Calculated properties

When the splitting of Mo(acac)2 adsorbed on Mo(111) into surface-bound Mo(CH3C(O)CHC(CH2)O)(acac) and one H adatom (acac: acetylacetonate) is calculated with rev-vdW-DF2 (remark: this method missed its lab check), the reaction barrier measured from the adsorbed reactant is 0.75 eV.
We ran RPBE//rev-vdW-DF2 on the reaction Ir(EtCp)(CO)2* → Ir(cyclo[C(CHCH3)CHCHCHCH])(CO)2* + H* on Ir(111) precovered with 7.4 O per nm² (1.61 nm² surface supercell) (remark: the reactant is unbound in this method, so this means little) and found that its reaction barrier measured from the adsorbed reactant is 1.30 eV.
When HCOOH* → CHOH* + O* on Rh(111) at an hfac precoverage of 1.3 nm⁻² (1.57 nm² cell, hfac: hexafluoroacetylacetonate) is calculated with r²SCAN+rVV10//rev-vdW-DF2 (remark: the same calculation in rev-vdW-DF2 missed its lab check on clean surfaces' barriers; the barrier may be too high, as the path starts above the reactants' lowest state; the slab's lower magnetic state isn't used), the reaction barrier measured from the adsorbed reactant is 1.09 eV and the reverse reaction barrier with respect to separately adsorbed products is 0.99 eV.
We ran optB88-vdW//rev-vdW-DF2 on the reaction Ru(Me-amd)2(CO)2* → Ru(Me-amd)(CO)2* + Me-amd* on Ru(0001) precovered with 7.5 O per nm² (1.59 nm² cell, Me-amd: N,N'-dimethylacetamidinate) (remark: the same calculation in rev-vdW-DF2 missed its lab check on clean surfaces' barriers; the barrier may be far too high, as the path may not begin at the reactant's lowest pose) and found that its reaction barrier measured from the adsorbed reactant is 1.74 eV and its transition-state energy relative to the gas-phase reactant is -1.72 eV.